Within r2SCAN+SOC, substitutional gallium on the tin site (GaSn) in LaIr2SnSb (space group Cmme) (1/6 substitution) (remark: doubtful: it includes the strain energy of another functional's geometry) is found to have a substitution energy of -0.18 eV. A neutral sulfur antisite on the selenium site (SSe) (site 4 of 4) in SnGe2SSe2 (space group P1) (36-atom supercell, elemental reference states) was studied in DFT-PBEsol, where its E_form equals -0.01 eV. the (11-20) BaPdZnAl surface (space group R3m) (8.7 Å thick film) was studied in DFT (LDA), where its vacuum work function equals 2.87 eV. Pd2AsSe (space group P21/c) was studied in DFT-PBEsol, where its electronic density of states near the Fermi level (within about 0.4 eV) equals 0.482 states/eV per atom. Ba2Au5SbAs2 (space group P-4m2) was studied in PET-OMat-S (machine-learned potential) (remark: doubtful: the cell and its end members may not have kept one structure), where its ΔH_mix relative to Ba2Au5As3 (P-4m2) and Ba2Au5Sb3 (P-4m2) equals 13.54 meV per atom. Within LAK, substitutional boron on the carbon site (BC) in Sn2Ge3C (space group P3m1) (1/4 substitution) (remark: doubtful: it includes the strain energy of another functional's geometry) is found to have a substitution energy of -1.22 eV. the (001) LaSbO4 surface (space group C2/c) (8.2 Å thick film) was studied in HISS, where its theoretical electronic band gap equals 4.65 eV. Within PBEsol+SOC, a (110)-oriented slab of RhPt4 (parent-cubic {210} orientation, thickness of about 9 Å, with replacement of the outermost platinum by cobalt) is found to have an electronic density of states near the Fermi level (within about 0.2 eV) of 1.815 states/eV per atom, a maximum local spin moment of 2.072 Bohr magnetons and a highest atom-resolved orbital moment mL in absolute value of 0.141 Bohr magnetons. Ba3FeC4 (space group P-1) was studied in DFT-r2SCAN, where its magnetization M equals 0.13 Bohr magnetons per atom. A neutral O vacancy (site 1 of 4) in HfTiGe2O8 (space group Imm2) (24-atom cell, from the pure elements) was studied in DFT (LDA), where its E_form equals 5.03 eV. Substitutional iron on the tin site (FeSn) (next to 5 As and 1 S) in Sn4As3S (space group Cmmm) (1/16 substitution) was studied in DFT-PBEsol, where its electronic density of states near the Fermi level (within about 0.4 eV) equals 0.409 states/eV per atom, its spin polarization around the Fermi energy equals -7.00 %, its total spin moment ms of the cell equals 0.874 Bohr magnetons and its maximum local spin moment equals 1.028 Bohr magnetons. Within DFT-HSE06, the (10-10) ZrPtSi surface (space group P63mc) (14.6 Å thick film) is found to have an electronic density of states near the Fermi level (within about 0.2 eV) of 0.307 states/eV per atom.